DFT results

| Formula | System | Method | Remark | Result |
|---|---|---|---|---|
| gaseous Ru(O)H2 | name: dihydridooxoruthenium | ωB97M-V//ωB97X-D3(BJ) | - | Ru 4d share of the orbital emptied by vertical ionization 53 %; O 2p share of the orbital emptied by vertical ionization 33 %; Ru 5s share of the orbital emptied by vertical ionization 10 %; root-mean-square radius of the orbital emptied by vertical ionization 1.4 Å |
| gaseous RuHF2 | name: difluorohydridoruthenium | ωB97M-V//ωB97X-D3(BJ) | - | Ru 4d share of the orbital emptied by vertical ionization 99 %; root-mean-square radius of the orbital emptied by vertical ionization 1.0 Å |
| gaseous RuEt(CO)2 | name: dicarbonyl(ethyl)ruthenium | ωB97M-V//ωB97X-D3(BJ) | - | Ru 4d share of the orbital emptied by vertical ionization 84 %; O 2p share of the orbital emptied by vertical ionization 7 %; C 2p share of the orbital emptied by vertical ionization 6 %; root-mean-square radius of the orbital emptied by vertical ionization 1.4 Å |
| gaseous RuCl3(NH2) | name: amidotrichlororuthenium | ωB97M-V//ωB97X-D3(BJ) | - | Ru 4d share of the orbital emptied by vertical ionization 58 %; Cl 3p share of the orbital emptied by vertical ionization 38 %; root-mean-square radius of the orbital emptied by vertical ionization 1.7 Å |
| gaseous Ru(CO)3(CNMe) | name: tricarbonyl(methyl isocyanide)ruthenium | ωB97M-V//ωB97X-D3(BJ) | - | Ru 4d share of the orbital emptied by vertical ionization 64 %; C 2p share of the orbital emptied by vertical ionization 14 %; O 2p share of the orbital emptied by vertical ionization 11 %; C 2s share of the orbital emptied by vertical ionization 6 %; root-mean-square radius of the orbital emptied by vertical ionization 1.7 Å |
| gaseous Ru(cod) | name: (1,5-cyclooctadiene)ruthenium | ωB97M-V//ωB97X-D3(BJ) | - | Ru 4d share of the orbital emptied by vertical ionization 93 %; root-mean-square radius of the orbital emptied by vertical ionization 1.2 Å |
| gaseous Ru(CO)3(NMe3) | name: tricarbonyl(trimethylamine)ruthenium | ωB97M-V//ωB97X-D3(BJ) | - | Ru 4d share of the orbital emptied by vertical ionization 67 %; C 2p share of the orbital emptied by vertical ionization 12 %; O 2p share of the orbital emptied by vertical ionization 10 %; C 2s share of the orbital emptied by vertical ionization 6 %; root-mean-square radius of the orbital emptied by vertical ionization 1.6 Å |
| gaseous Ru(allyl)(CO)3 | name: (allyl)tricarbonylruthenium | ωB97M-V//ωB97X-D3(BJ) | - | Ru 4d share of the orbital emptied by vertical ionization 46 %; C 2p share of the orbital emptied by vertical ionization 24 %; C 2s share of the orbital emptied by vertical ionization 14 %; O 2p share of the orbital emptied by vertical ionization 7 %; share of the orbital emptied by vertical ionization that lies outside the free atoms' occupied shells 7 %; root-mean-square radius of the orbital emptied by vertical ionization 1.7 Å |
| gaseous Ru(CO)3(OH2) | name: aquatricarbonylruthenium | ωB97M-V//ωB97X-D3(BJ) | - | Ru 4d share of the orbital emptied by vertical ionization 76 %; Ru 5s share of the orbital emptied by vertical ionization 9 %; C 2p share of the orbital emptied by vertical ionization 6 %; O 2p share of the orbital emptied by vertical ionization 6 %; root-mean-square radius of the orbital emptied by vertical ionization 1.4 Å |
| gaseous RuH2(PF3)4 | name: dihydridotetrakis(trifluorophosphine)ruthenium | ωB97M-V//ωB97X-D3(BJ) | - | Ru 4d share of the orbital emptied by vertical ionization 71 %; P 3p share of the orbital emptied by vertical ionization 12 %; F 2p share of the orbital emptied by vertical ionization 8 %; P 3s share of the orbital emptied by vertical ionization 5 %; root-mean-square radius of the orbital emptied by vertical ionization 1.6 Å |
| gaseous RuMe4 | name: tetramethylruthenium | ωB97M-V//ωB97X-D3(BJ) | - | Ru 4d share of the orbital emptied by vertical ionization 88 %; H 1s share of the orbital emptied by vertical ionization 10 %; root-mean-square radius of the orbital emptied by vertical ionization 1.3 Å |
| gaseous RuClBr | name: bromochlororuthenium | ωB97M-V//ωB97X-D3(BJ) | - | Ru 4d share of the orbital emptied by vertical ionization 100 %; root-mean-square radius of the orbital emptied by vertical ionization 1.0 Å |
| gaseous Ru(CO)(CNMe) | name: carbonyl(methyl isocyanide)ruthenium | ωB97M-V//ωB97X-D3(BJ) | a ground state's spin is unsure | Ru 4d share of the orbital emptied by vertical ionization 79 %; Ru 5s share of the orbital emptied by vertical ionization 16 %; root-mean-square radius of the orbital emptied by vertical ionization 1.3 Å |
| gaseous RuCp(CO)2 | name: dicarbonyl(cyclopentadienyl)ruthenium | ωB97M-V//ωB97X-D3(BJ) | - | Ru 4d share of the orbital emptied by vertical ionization 44 %; C 2p share of the orbital emptied by vertical ionization 39 %; Ru 5s share of the orbital emptied by vertical ionization 7 %; O 2p share of the orbital emptied by vertical ionization 6 %; root-mean-square radius of the orbital emptied by vertical ionization 1.9 Å |
| gaseous RuF2Cl | name: chlorodifluororuthenium | ωB97M-V//ωB97X-D3(BJ) | - | Ru 4d share of the orbital emptied by vertical ionization 56 %; Cl 3p share of the orbital emptied by vertical ionization 42 %; root-mean-square radius of the orbital emptied by vertical ionization 1.5 Å |
| gaseous Ru(cod)(CO)2 | name: dicarbonyl(1,5-cyclooctadiene)ruthenium | ωB97M-V//ωB97X-D3(BJ) | - | Ru 4d share of the orbital emptied by vertical ionization 77 %; C 2p share of the orbital emptied by vertical ionization 11 %; O 2p share of the orbital emptied by vertical ionization 7 %; root-mean-square radius of the orbital emptied by vertical ionization 1.4 Å |